Simulation summary

Crystal; Space group; Theory; Hill shear modulus [GPa]; Modulus of elasticity (Hill average) [GPa]; C11 [GPa]; C12 [GPa]; C44 [GPa]; Hill-averaged Poisson ratio
RuNi7; Fm-3m; MACE-MPA-0 (machine-learned potential); 97.14; 253.6; 298.5; 176.2; 132.5; 0.305